Compound, Case, Method, Remark, Result
AlN(10-10) surface with every top-layer Al capped by one NH2 and every top-layer N capped by one H, "reaction N-H* + ZrCp(NMe2)3 → N-Zr(C5H5)(NMe2)2* + HNMe2 (first ligand exchange), A = 0.93 nm² per surface cell", transition-state theory on HSE06-D3(BJ)//r²SCAN+rVV10, r2SCAN+rVV10 missed its lab check on barriers, log10 of the rate constant in s⁻¹ from the adsorbed state at 100 °C 0.6; log10 of the rate constant in s⁻¹ from the adsorbed state at 200 °C 3.0; log10 of the rate constant in s⁻¹ from the adsorbed state at 300 °C 4.7; log10 of the rate constant in s⁻¹ from the adsorbed state at 400 °C 5.8
clean Si(001)-(2×1) under −3.0% biaxial strain, "reaction SiH2Cl2(g) → SiHCl2* + H* (dissociative adsorption) at the two atoms of one dimer (bare Si and bare Si), A = 2.22 nm² per surface cell", transition-state theory on HSE06-D3(BJ)//r²SCAN+rVV10, r2SCAN+rVV10 missed its lab check on barriers, log10 of the rate constant in s⁻¹ from the adsorbed state at 800 °C 10.4; log10 of the rate constant in s⁻¹ from the adsorbed state at 1000 °C 10.6
otherwise clean GaN(10-10) at ε_∥ = +3.0%, "reaction CH3* + H* → CH4(g) (recombinative desorption) at two bonded surface atoms (Ga-CH3 and N-H), A = 1.40 nm² per surface cell", transition-state theory on r²SCAN+rVV10, this method missed its lab check on barriers, log10 k (k in s⁻¹) at 700 °C 1.8; log10 k (k in s⁻¹) at 900 °C 3.8; log10 k (k in s⁻¹) at 1100 °C 5.2
"H-covered Si0.5Ge0.5(001)-2×1, coherently strained to Si (−2.0% in-plane strain)", "reaction H* + H* → H2(g) (recombinative desorption) at the two atoms of one dimer (Si-H and Si-H), A = 2.36 nm² per surface cell", transition-state theory on RPBE//r²SCAN+rVV10, r2SCAN+rVV10 missed its lab check on barriers; one random arrangement of the alloy, log10 k (k in s⁻¹) at 400 °C -4.7; log10 k (k in s⁻¹) at 600 °C -0.5; log10 k (k in s⁻¹) at 800 °C 2.1; log10 k (k in s⁻¹) at 1000 °C 3.9
adsorbate-free (10-10) surface of wurtzite-type ZnO, "reaction MoO2Cl2 → MoO2Cl* + Cl* (dissociative adsorption), A = 1.34 nm² per surface cell", transition-state theory on ωB97M-V//r²SCAN+rVV10, r2SCAN+rVV10 missed its lab check on barriers; a lower path may exist, log10 of the rate constant in s⁻¹ from the adsorbed state at 100 °C 8.7; log10 of the rate constant in s⁻¹ from the adsorbed state at 200 °C 9.4; log10 of the rate constant in s⁻¹ from the adsorbed state at 300 °C 9.8; log10 of the rate constant in s⁻¹ from the adsorbed state at 400 °C 10.2
"β-Si3N4(0001), surface coverage 6.0 NH2 nm⁻² and 6.0 NH nm⁻²", "reaction N-H* + MoF6 → N-MoF5* + HF (first ligand exchange), A = 1.50 nm² per surface cell", transition-state theory on HSE06-D3(BJ)//r²SCAN+rVV10 with a ωB97M-V cluster correction, r2SCAN+rVV10 missed its lab check on barriers; a lower path may exist, log10 of the rate constant in s⁻¹ from the adsorbed state at 400 °C 3.6
α-cristobalite SiO2(101) with 4.9 single Si-OH groups per nm², "reaction O-AlMeCl* + H2O → O-AlCl(OH)* + CH4 (co-reactant's ligand exchange; following O-H* + AlMe2Cl → O-AlMeCl* + CH4; the grafted Al is bonded to one O and one OH of the surface), A = 1.63 nm² per surface cell", transition-state theory on rev-vdW-DF2//r²SCAN+rVV10, r2SCAN+rVV10 missed its lab check on barriers, log10 of the rate constant in s⁻¹ from the adsorbed state at 400 °C 4.7
hydrogen-terminated Ge(111) surface, "reaction Cl(g) + H* → HCl(g) (abstraction by a radical) at a surface Ge atom, A = 1.25 nm² per surface cell", transition-state theory on RPBE//r²SCAN+rVV10, r2SCAN+rVV10 missed its lab check on barriers, log10 of the rate constant in s⁻¹ from the adsorbed state at 300 °C 11.1; log10 of the rate constant in s⁻¹ from the adsorbed state at 400 °C 11.5; log10 of the rate constant in s⁻¹ from the adsorbed state at 500 °C 11.7
Mo(110) with 5.4×10¹⁴ Cl/cm² on its terrace, "etch step *MoCl2 + *Cl → MoCl3(g) (the Mo is an adatom, and takes Cl from the terrace), surface area of 1.12 nm² per cell", transition-state theory on r²SCAN+rVV10, not checked against measurements; a structure isn't fully relaxed; the products lie above the transition state, log10 k for crossing the barrier at 25 °C (k in s⁻¹) -2.1; log10 k for crossing the barrier at 250 °C (k in s⁻¹) 4.5; log10 k for crossing the barrier at 600 °C (k in s⁻¹) 7.9
otherwise H-saturated Ge(001)(2×1), "reaction SiH2CH3* → SiH* + CH4(g) (elimination from an adsorbed fragment; the group's CH3 leaves with one of its own H atoms) at the two atoms of one dimer (Ge-SiH2CH3 and Ge-H), A = 2.56 nm² per surface cell", transition-state theory on HSE06-D3(BJ)//r²SCAN+rVV10, not checked against measurements, "log10 k (s⁻¹) for barrier crossing from the initial state of the path, 300 °C -11.5; log10 k (s⁻¹) for barrier crossing from the initial state of the path, 400 °C -7.9; log10 k (s⁻¹) for barrier crossing from the initial state of the path, 500 °C -5.1"
clean tetragonal SrTiO3(001) with TiO2 as the outermost layer, "etch step *OH + *OH → *O + H2O(g) (H2O forming from OH and a neighbouring OH; once the site has reacted with 2 HBr), surface area of 1.21 nm² per cell", transition-state theory on HSE06-D3(BJ)//r²SCAN+rVV10, not checked against measurements; the initial surface may have a lower form; the products lie above the transition state, log10 k for crossing the barrier at 25 °C (k in s⁻¹) -2.3; log10 k for crossing the barrier at 250 °C (k in s⁻¹) 4.2; log10 k for crossing the barrier at 600 °C (k in s⁻¹) 7.6
otherwise bare Si(001)-2×1 with one P atom in the nearest like top site that isn't bonded to the site, "reaction SiH2* → SiH* + H* (decomposition of an adsorbed fragment; the group's H moves to a surface Si atom that is two bonds from its site) bridging the two atoms of one dimer (Si and Si), A = 2.36 nm² per surface cell", transition-state theory on rev-vdW-DF2//r²SCAN+rVV10, r2SCAN+rVV10 missed its lab check on barriers, log10 k (k in s⁻¹) at 400 °C 8.3; log10 k (k in s⁻¹) at 600 °C 9.4; log10 k (k in s⁻¹) at 800 °C 10.1; log10 k (k in s⁻¹) at 1000 °C 10.5
amorphous InGaZnO4 with 6.9 OH per nm², "reaction O-SnMe3* + H2O → O-SnMe2(OH)* + CH4 (co-reactant's ligand exchange; following O-H* + SnMe4 → O-SnMe3* + CH4; the grafted Sn is bonded to one O of the surface), 1.16 nm² cell", transition-state theory on ωB97M-V//r²SCAN+rVV10, r2SCAN+rVV10 missed its lab check on barriers; a lower path may exist; one patch of a glass that a learned potential made, log10 of the rate constant in s⁻¹ from the adsorbed state at 300 °C -2.7; log10 of the rate constant in s⁻¹ from the adsorbed state at 400 °C -0.4
"OH-terminated a-HfO2, 6.7 OH/nm²", "etch step HF(g) → F (on 1 Hf) + H (on 1 O) (HF splitting its H-F bond, starting over Hf and O), surface area of 1.19 nm² per cell", transition-state theory on ωB97M-V//r²SCAN+rVV10, not checked against measurements; one patch of a glass that a learned potential made, log10 of the rate constant (s⁻¹) from the adsorbed state at 25 °C 8.7; log10 of the rate constant (s⁻¹) from the adsorbed state at 250 °C 10.3; log10 of the rate constant (s⁻¹) from the adsorbed state at 600 °C 11.1
clean Si(001)-2×1 whose outermost atomic layer is Ge, "reaction Al (second layer) + Ge (top layer) → Al (top layer) + Ge (second layer) (direct exchange between the top two layers; the two bonded atoms swap places directly, with no adatom or vacancy to help), A = 2.36 nm² per surface cell", transition-state theory on HSE06-D3(BJ)//r²SCAN+rVV10, not checked against measurements; its electronic state is in doubt, log10 of the rate constant in s⁻¹ from an intermediate at 400 °C 4.3; log10 of the rate constant in s⁻¹ from an intermediate at 600 °C 6.5; log10 of the rate constant in s⁻¹ from an intermediate at 800 °C 7.8; log10 of the rate constant in s⁻¹ from an intermediate at 1000 °C 8.8
hydroxylated α-Al2O3(0001) with 15.3 bridging OH/nm², "reaction O-AlMeCl* + H2O → O-AlCl(OH)* + CH4 (co-reactant's ligand exchange; following O-H* + AlMe2Cl → O-AlMeCl* + CH4; the grafted Al is bonded to one O and two OH of the surface), A = 1.37 nm² per surface cell", transition-state theory on r²SCAN+rVV10, this method missed its lab check on barriers, log10 of the rate constant in s⁻¹ from the adsorbed state at 300 °C 7.1; log10 of the rate constant in s⁻¹ from the adsorbed state at 400 °C 7.8